Simulation summary

Calculations on CoPdAg2In (space group P3m1) (+0.8% biaxial strain in the (0001) plane) with PBEsol+SOC yield a net magnetization of 0.39 Bohr magnetons per atom.